DFT results

Er3Cu3Sb4(110) (I-43d, cubic) / r2SCAN+rVV10 / surface energy: 1.32 J/m2